First-principles data

| crystal | case | theory | remark | Hf 4f7/2 BE (vs. E_vac of the adsorbate-free surface, one-point calibration to experiment) [eV] |
|---|---|---|---|---|
| clean (001) face of HfO2 in the monoclinic phase | surface Hf atom (bonded to 5 O, and to O and C of the adsorbate; 0.8 Å below the adsorbate-free surface's top heavy atom) beside intact adsorbed CO2, adsorbate coverage of 0.95 per nm² | HSE06 ΔSCF on r²SCAN+rVV10 geometries | its lab check passed, but had no case like this; the surface is metastable, as it has a lower form; its calibration, in a metal, may not carry over; less sure for a transition metal in a compound | 22.47 |